DFT results

We ran HSE06 hybrid DFT on Bi2TeS2 in P321 and found that its calculated E_gap is 1.30 eV.
When RaSe3S4 in P3 is calculated with HSE06 hybrid DFT, the calculated E_gap is 2.17 eV.